{"compound": "4H-silicon carbide", "space_group": "P63mc", "system": "nearest-neighbor Ti_Si–C_i pair, minimum-energy configuration at every charge state", "method": "DD-r2SCAN", "remark": "not checked against measurements", "defect relaxation volume in charge state +2 at EF = E_VBM [Å³]": 14.5, "ΔV_rel (q = +2, EF = EC) [Å³]": 15.5, "slope of defect formation energy vs. (001) biaxial tensile strain, charge state +2, Fermi level at VBM [meV/%]": -631, "minimum ∂E_form/∂ε over orientations, uniaxial tension along [100] with lateral relaxation, charge state +2, Fermi level at Ev [meV/%]": -272, "max. dE_f/dε over orientations (uniaxial stress ∥ [100], tensile ε > 0, q = +2, EF = E_VBM) [meV/%]": -211}
{"compound": "baddeleyite-type hafnium oxide", "system": "nearest-neighbor C_O–In_Hf pair, minimum-energy configuration at every charge state", "method": "hybrid DFT (HSE06)", "remark": "the pair may not be bound; not checked against measurements", "defect relaxation volume in charge state -3 at EF = E_VBM [Å³]": 14.5, "ΔV_rel (q = -3, EF = EC) [Å³]": 14.4, "slope of defect formation energy vs. (001) biaxial tensile strain, charge state -3, Fermi level at VBM [meV/%]": -278, "∂E_form/∂ε for [100] uniaxial loading with free lateral relaxation, tensile strain positive, charge -3, Fermi energy at the VBM [meV/%]": -208}